Rb<sub>3</sub>Cu<sub>2</sub>VCl<sub>9</sub> [No. 164] by r2SCAN+U+rVV10 -> copper 3d density of states at the Fermi energy per eV per copper atom 0.75, vanadium 3d density of states at the Fermi energy per eV per vanadium atom 0.066, chlorine 3p density of states at the Fermi energy per eV per chlorine atom 0.092
SrPd<sub>2</sub>GeSi [No. 107] by r2SCAN -> λ at the reflectance dip 440 nm, R at the reflectance dip 29 %
Ba<sub>4</sub>CoRe<sub>2</sub>O<sub>12</sub> [No. 166] by r2SCAN+U shifted to the HSE06 gap -> refractive index extrapolated to infinite wavelength 2.32, high-frequency dielectric constant 5.40, index of refraction at 589 nm 2.48, birefringence in the long-wavelength limit 0.032, birefringence at a wavelength of 589 nm 0.033, direct optical absorption onset E<sub>onset</sub> at 1 μm⁻¹ 2.85 eV
PuCl3 [P63/m] by r2SCAN -> shear modulus 20.3 GPa, Young modulus 52.0 GPa, Poisson ratio (ν) 0.28, mass density 5.71 g/cm3, bulk modulus (K) 38.1 GPa, A<sub>U</sub> 0.54 [lab value: density 5.7 g/cm³ (298 K, X-ray)]
aluminum arsenide [No. 136] by r2SCAN shifted to the HSE06 gap -> calculated excess of the optical onset over the energy gap 0.87 eV, direct optical absorption onset E<sub>onset</sub> at 10 μm⁻¹ 3.37 eV, 589 nm absorption coefficient due to k-conserving transitions 0.00 per μm, ideal solar conversion efficiency of a 0.5 micron thick PV cell without phonon-assisted absorption 4.7 %
Sr6PdAu3 [P21/m] by r2SCAN -> electric field gradient V<sub>zz</sub> at Pd 5.94 ×10²¹ V/m², η of the EFG at Pd 0.54, absolute value of eQV_zz/h at the palladium nucleus 94.9 MHz, highest ν<sub>NQR</sub>(Pd) 27.1 MHz
Rb<sub>2</sub>Er<sub>2</sub>HfTe<sub>6</sub> [No. 12] by r2SCAN+rVV10 shifted to the HSE06 gap -> refractive index extrapolated to infinite wavelength 2.62, high-frequency dielectric constant 6.88, index of refraction at 589 nm 3.27, birefringence in the long-wavelength limit 0.309, birefringence at a wavelength of 589 nm 0.877, direct optical absorption onset E<sub>onset</sub> at 1 μm⁻¹ 2.14 eV
Sr11P10 [I4/mmm] by r2SCAN+rVV10 -> formation energy from the elements -1.21 eV/atom
Hf<sub>5</sub>Ga<sub>6</sub> [No. 65] by r2SCAN -> interband contribution to ε<sub>2</sub> at 0.5 eV 41, interband contribution to ε<sub>2</sub> at 0.75 eV 34, interband contribution to ε<sub>2</sub> at 1 eV 22, interband contribution to ε<sub>2</sub> at 1.25 eV 22, interband contribution to ε<sub>2</sub> at 1.5 eV 20, interband contribution to ε<sub>2</sub> at 2 eV 16
EuPdGe [P21/c] by r2SCAN -> density of states at the Fermi level 0.50 per eV per atom
In<sub>5</sub>Ga<sub>4</sub>Bi<sub>2</sub> [No. 12] by r2SCAN -> interband contribution to ε<sub>2</sub> at 0.5 eV 131, interband contribution to ε<sub>2</sub> at 0.75 eV 93, interband contribution to ε<sub>2</sub> at 1 eV 74, interband contribution to ε<sub>2</sub> at 1.25 eV 59, interband contribution to ε<sub>2</sub> at 1.5 eV 44, interband contribution to ε<sub>2</sub> at 2 eV 29
C16H13BrN2O2 [P-1] by r2SCAN+rVV10 -> ΔE(VB1–VB2) 0.02 eV
Y2Pt8P [Amm2] by r2SCAN -> formation energy from the elements -0.95 eV/atom
LaYCr<sub>2</sub>O<sub>8</sub> [No. 119] by r2SCAN+U -> Cr 3d orbital occupancy per atom 3.9, band center ε_3d − E<sub>VBM</sub> of occupied Cr states -5.04 eV, O 2p orbital occupancy per atom 4.7, band center ε_2p − E<sub>VBM</sub> of occupied O states -4.08 eV
MnGa<sub>2</sub>Br<sub>2</sub>Cl<sub>6</sub> [No. 12] by r2SCAN+U+rVV10 -> band center ε_4p − E<sub>VBM</sub> of occupied Br states -0.84 eV, Cl 3p orbital occupancy per atom 5.4, band center ε_3p − E<sub>VBM</sub> of occupied Cl states -2.26 eV
Na6BaO4 [P42/nmc] by r2SCAN -> formation energy from the elements -1.58 eV/atom